Computed values

AsSn4 (R-3m)
functional: r2SCAN meta-GGA
rms Fermi velocity: 10.63 10⁵ m/s
plasma frequency ωp along a: 6.90 eV
plasma frequency for light polarized along b: 6.90 eV
plasma energy along the c direction: 5.57 eV

Pd4Pt2B (Fddd)
functional: r2SCAN meta-GGA
rms Fermi velocity: 4.05 10⁵ m/s
plasma frequency ωp along a: 5.04 eV
plasma frequency for light polarized along b: 4.95 eV
plasma energy along the c direction: 5.13 eV

NbS2 (niobium disulphide) (R-3m)
functional: r2SCAN meta-GGA
rms Fermi velocity: 5.01 10⁵ m/s
plasma frequency ωp along a: 5.31 eV
plasma frequency for light polarized along b: 5.31 eV
plasma energy along the c direction: 1.52 eV
r2SCAN Drude plasma frequency averaged in the layer plane: 5.31 eV

S9Tm7 (R-3)
functional: r2SCAN meta-GGA
rms Fermi velocity: 6.65 10⁵ m/s
intermediate-to-minimum plasma frequency ratio: 2.3

As2GeSn2 (R-3m)
functional: r2SCAN meta-GGA
rms Fermi velocity: 9.45 10⁵ m/s
plasma frequency ωp along a: 4.85 eV
plasma frequency for light polarized along b: 4.85 eV
plasma energy along the c direction: 5.86 eV

Au4SrZn (P-6m2)
functional: r2SCAN meta-GGA
rms Fermi velocity: 9.04 10⁵ m/s
plasma frequency ωp along a: 5.00 eV
plasma frequency for light polarized along b: 5.00 eV
plasma energy along the c direction: 7.60 eV

F3NbO3Ta (R3m)
functional: r2SCAN meta-GGA
rms Fermi velocity: 4.49 10⁵ m/s

OsGe2 (C2/m)
functional: r2SCAN meta-GGA
rms Fermi velocity: 2.00 10⁵ m/s
plasma frequency ωp along a: 0.74 eV
plasma frequency for light polarized along b: 0.64 eV
plasma energy along the c direction: 1.06 eV

Po3Se4 (C2/c)
functional: r2SCAN+rVV10
rms Fermi velocity: 6.06 10⁵ m/s
minimum plasma energy ħω_p over all directions: 2.56 eV
electron mean free path–resistivity product λρ_0: 24.1 10⁻¹⁶ Ω m²
minimum ρλ over the transport axes: 16.8 10⁻¹⁶ Ω m²
ρλ along the worst axis: 41.7 10⁻¹⁶ Ω m²
plasma frequency ωp along a: 2.56 eV

GaN2Y3 (P63/mmc)
functional: r2SCAN meta-GGA
rms Fermi velocity: 5.28 10⁵ m/s
plasma frequency ωp along a: 4.44 eV
plasma frequency for light polarized along b: 4.44 eV
plasma energy along the c direction: 1.14 eV

Pt5Te4 (P21/c)
functional: r2SCAN meta-GGA
rms Fermi velocity: 5.35 10⁵ m/s
plasma frequency ωp along a: 3.47 eV
plasma frequency for light polarized along b: 3.59 eV
plasma energy along the c direction: 2.84 eV

Au8Si3 (Ibam)
functional: r2SCAN meta-GGA
rms Fermi velocity: 5.73 10⁵ m/s
plasma frequency ωp along a: 3.97 eV
plasma frequency for light polarized along b: 3.27 eV
plasma energy along the c direction: 4.63 eV

LiAu5Si (P4/mmm)
functional: r2SCAN meta-GGA
rms Fermi velocity: 10.93 10⁵ m/s
plasma frequency ωp along a: 7.01 eV
plasma frequency for light polarized along b: 7.01 eV
plasma energy along the c direction: 7.00 eV

TaW (Imma)
functional: r2SCAN meta-GGA
rms Fermi velocity: 6.44 10⁵ m/s
plasma frequency ωp along a: 7.17 eV
plasma frequency for light polarized along b: 6.84 eV
plasma energy along the c direction: 5.43 eV

LiThSb2 (P4/nmm)
functional: r2SCAN meta-GGA
rms Fermi velocity: 6.30 10⁵ m/s
plasma frequency ωp along a: 3.95 eV
plasma frequency for light polarized along b: 3.95 eV
plasma energy along the c direction: 1.60 eV
r2SCAN plasma frequency anisotropy ωp,max/ωp,mid: 1.0

W3IrC2 (P-6m2)
functional: r2SCAN meta-GGA
rms Fermi velocity: 5.56 10⁵ m/s
plasma frequency ωp along a: 4.80 eV
plasma frequency for light polarized along b: 4.80 eV
plasma energy along the c direction: 1.94 eV

Cu4Si (I4/m)
functional: r2SCAN meta-GGA
rms Fermi velocity: 9.64 10⁵ m/s
plasma frequency ωp along a: 7.47 eV
plasma frequency for light polarized along b: 7.47 eV
plasma energy along the c direction: 7.23 eV

PtSi2 (Fm-3m)
functional: r2SCAN meta-GGA
rms Fermi velocity: 7.89 10⁵ m/s
plasma frequency ωp along a: 5.13 eV
plasma frequency for light polarized along b: 5.13 eV
plasma energy along the c direction: 5.13 eV

C2TaTi (I41/amd)
functional: r2SCAN meta-GGA
rms Fermi velocity: 7.19 10⁵ m/s
plasma frequency ωp along a: 6.29 eV
plasma frequency for light polarized along b: 6.29 eV
plasma energy along the c direction: 5.37 eV

Nb2In2CS2 (R-3m)
functional: r2SCAN meta-GGA
rms Fermi velocity: 8.07 10⁵ m/s
plasma frequency ωp along a: 6.23 eV
plasma frequency for light polarized along b: 6.23 eV
plasma energy along the c direction: 2.18 eV
r2SCAN Drude plasma frequency averaged in the layer plane: 6.23 eV

TiHg2 (P-3m1)
functional: r2SCAN meta-GGA
rms Fermi velocity: 3.66 10⁵ m/s
plasma frequency ωp along a: 3.32 eV
plasma frequency for light polarized along b: 3.32 eV
plasma energy along the c direction: 5.03 eV

As3Cu2PSi2 (Cmm2)
functional: r2SCAN meta-GGA
rms Fermi velocity: 5.61 10⁵ m/s
plasma frequency ωp along a: 4.33 eV
plasma frequency for light polarized along b: 3.97 eV
plasma energy along the c direction: 2.40 eV

Ga2Ni2Ti (P-3m1)
functional: r2SCAN meta-GGA
rms Fermi velocity: 3.56 10⁵ m/s
plasma frequency ωp along a: 1.73 eV
plasma frequency for light polarized along b: 1.73 eV
plasma energy along the c direction: 3.16 eV

BeIr (Pm-3m)
functional: r2SCAN meta-GGA
rms Fermi velocity: 8.57 10⁵ m/s
plasma frequency ωp along a: 10.07 eV
plasma frequency for light polarized along b: 10.07 eV
plasma energy along the c direction: 10.07 eV

Ti2InN (P63/mmc)
functional: r2SCAN meta-GGA
rms Fermi velocity: 3.35 10⁵ m/s
plasma frequency ωp along a: 3.38 eV
plasma frequency for light polarized along b: 3.38 eV
plasma energy along the c direction: 3.22 eV
largest plasma frequency divided by the smallest: 1.05

BaKNb2O6 (Fm-3m)
functional: r2SCAN meta-GGA
rms Fermi velocity: 6.31 10⁵ m/s
plasma frequency ωp along a: 3.83 eV
plasma frequency for light polarized along b: 3.83 eV
plasma energy along the c direction: 3.83 eV

Pt4Sc3Zn (P4/mmm)
functional: r2SCAN meta-GGA
rms Fermi velocity: 7.25 10⁵ m/s
plasma frequency ωp along a: 6.58 eV
plasma frequency for light polarized along b: 6.58 eV
plasma energy along the c direction: 2.74 eV

Al5Si3 (Pmma)
functional: r2SCAN meta-GGA
rms Fermi velocity: 9.67 10⁵ m/s
plasma frequency ωp along a: 7.57 eV
plasma frequency for light polarized along b: 6.84 eV
plasma energy along the c direction: 0.52 eV

MoNO (P-6m2)
functional: r2SCAN meta-GGA
rms Fermi velocity: 7.46 10⁵ m/s
plasma frequency ωp along a: 6.40 eV
plasma frequency for light polarized along b: 6.40 eV
plasma energy along the c direction: 6.75 eV

Ca2NbO6Ti (P21/c)
functional: r2SCAN meta-GGA
rms Fermi velocity: 4.09 10⁵ m/s
plasma frequency ωp along a: 3.07 eV
plasma frequency for light polarized along b: 3.30 eV
plasma energy along the c direction: 3.13 eV

AgGa3 (Pm-3m)
functional: r2SCAN meta-GGA
rms Fermi velocity: 14.07 10⁵ m/s
plasma frequency ωp along a: 10.49 eV
plasma frequency for light polarized along b: 10.49 eV
plasma energy along the c direction: 10.49 eV

In4Te3 (tetraindium tritelluride) (R-3m)
functional: r2SCAN meta-GGA
rms Fermi velocity: 7.50 10⁵ m/s
plasma frequency ωp along a: 5.09 eV
plasma frequency for light polarized along b: 5.09 eV
plasma energy along the c direction: 4.41 eV